Task: estimate the GFN1-xTB (tight binding) result for ordered Sn0.5Ge0.5 [P63mc].
Answer: lowest optical phonon frequency at Γ (imaginary shown as negative) 27.25 cm-1

Task: estimate the PBEsol result for CoAl3 [Pm-3m] (+3% uniaxial strain along [111]).
Answer: lowest optical phonon frequency at Γ (imaginary shown as negative) 102.0 cm-1

Task: estimate the PBE result for SiGe [Fmmm].
Answer: lowest optical phonon frequency at Γ (imaginary shown as negative) 108.5 cm-1

Q: What does PET-MAD-S 1.6 (machine-learned potential) give for ordered GeS0.5Se1.5 [C2] (+1.6% uniaxial strain along [001], other dimensions held)?
A: The lowest optical phonon frequency at Γ (imaginary shown as negative) is 61.02 cm-1.

Q: What does PBEsol give for B2 HfRu [Pm-3m] (-3% biaxial strain in the (110) plane, other dimensions held)?
A: The lowest optical phonon frequency at Γ (imaginary shown as negative) is 186.3 cm-1.

Task: estimate the PBEsol result for Al2Re [P-3m1].
Answer: lowest optical phonon frequency at Γ (imaginary shown as negative) 109.3 cm-1

Task: estimate the PET-OMat-S (machine-learned potential) result for ordered Ge0.75Si0.25 [P-4m2] (+2% uniaxial strain along [001], other dimensions held).
Answer: lowest optical phonon frequency at Γ (imaginary shown as negative) 89.76 cm-1

Q: What does PBE give for ZrCoP [F-43m]?
A: The lowest optical phonon frequency at Γ (imaginary shown as negative) is 257.2 cm-1.

Q: What does MACE-MPA-0 (machine-learned potential) give for In3GaSb4 [Cm]?
A: The lowest optical phonon frequency at Γ (imaginary shown as negative) is 37.52 cm-1.

Task: estimate the PBE+D3(BJ) result for GeSSe [P3m1].
Answer: lowest optical phonon frequency at Γ (imaginary shown as negative) 22.90 cm-1

Q: What does WC give for ordered PbS0.5Se0.5 [P4/mmm] (+1% uniaxial strain along [001])?
A: The lowest optical phonon frequency at Γ (imaginary shown as negative) is 19.16 cm-1.

Task: estimate the PBEsol result for Ta2CN [P4/mmm].
Answer: lowest optical phonon frequency at Γ (imaginary shown as negative) 114.0 cm-1

Task: estimate the PBE+D3(BJ) result for AgInSn [F-43m].
Answer: lowest optical phonon frequency at Γ (imaginary shown as negative) 72.83 cm-1

Task: estimate the EAM (force field) result for W2Pt [Fm-3m] (on the lattice of W2Ni).
Answer: lowest optical phonon frequency at Γ (imaginary shown as negative) 167.3 cm-1

Task: estimate the PET-MAD-S 1.6 (machine-learned potential) result for C15 NaAu2.
Answer: lowest optical phonon frequency at Γ (imaginary shown as negative) 64.03 cm-1

Task: estimate the PET-OMat-S (machine-learned potential) result for HfVTi2O8 [P422].
Answer: lowest optical phonon frequency at Γ (imaginary shown as negative) 79.07 cm-1

Q: What does r2SCAN give for TiAl [P4/nmm] (-1% uniaxial strain along [100])?
A: The lowest optical phonon frequency at Γ (imaginary shown as negative) is 104.8 cm-1.

Q: What does MACE-MPA-0 (machine-learned potential) give for In4ClSe2S [Cm]?
A: The lowest optical phonon frequency at Γ (imaginary shown as negative) is -59.78 cm-1.

Q: What does MACE-MPA-0 (machine-learned potential) give for LuZrNO2 [Pmma]?
A: The lowest optical phonon frequency at Γ (imaginary shown as negative) is -339.1 cm-1.

Q: What does PET-OMat-S (machine-learned potential) give for NbV4MoC6 [P-6m2]?
A: The lowest optical phonon frequency at Γ (imaginary shown as negative) is 71.89 cm-1.

Q: What does PBE give for TaCuAl2 [I4/mmm]?
A: The lowest optical phonon frequency at Γ (imaginary shown as negative) is -25.45 cm-1.

Q: What does PBE+D3(BJ) give for BiSb3S2Te4 [R3m]?
A: The lowest optical phonon frequency at Γ (imaginary shown as negative) is 20.54 cm-1.

Q: What does PBE give for NaLuO2 [R-3m]?
A: The lowest optical phonon frequency at Γ (imaginary shown as negative) is 124.1 cm-1.

Task: estimate the PBEsol result for a sheet of MoSSe (-3% biaxial strain in its plane).
Answer: lowest optical phonon frequency at Γ (imaginary shown as negative) 140.4 cm-1